Task: estimate the r²SCAN+rVV10 result for the reaction N-H* + SiMe3Cl → N-SiMe2Cl* + CH4 (first ligand exchange) on NH2/NH-terminated β-Si3N4(0001) (6.0 NH2 nm⁻², 6.0 NH nm⁻²) (periodic surface cell, 1.50 nm²) (remark: not checked against measurements).
Answer: adsorption energy of the reactant before it reacts (negative values mean binding) -0.44 eV, overall reaction energy, from separated reactants to separated products -1.06 eV, energy of reaction from isolated reactants to adsorbed products, before any product desorbs -1.22 eV and energy of desorption of the gaseous product 0.16 eV